{"compound": "monoclinic Mg₄ZnCdS₆", "space_group": "C2/m", "method": "DD-RSH-CAM", "theoretical bandgap energy [eV]": 3.2}